Simulation summary

Compound & Space group & System & Theory & Result \\
\hline
Cu2 Nb1 Ti1 & P2/m & - & DFT-PBEsol & density of states within about 0.2 eV of the Fermi level 0.810 states/eV per atom \\
TiCo2Be & Fm-3m & (110) surface, 7.9 Å film & DFT-PBEsol & density of states within about 0.2 eV of the Fermi level 0.659 states/eV per atom \\
Mg3 O8 Zn5 & Cm & neutral oxygen vacancy (VO) (site 4 of 6), 32-atom cell & DFT-PBE & theoretical widest gap near the Fermi level 1.781 eV; theoretical gap between filled and empty levels 1.781 eV \\
NiAs-type SnCu (11-20) surface & - & 4.1 Å film & DFT-PBEsol & surface energy 0.96 J/m2 \\